Calculated properties

We ran r2SCAN with HSE06 band edges on P on Ga's site in In3GaP4 [P-43m] and found that its emission width at 300 K (hole capture at charge +1) is 0.26 eV.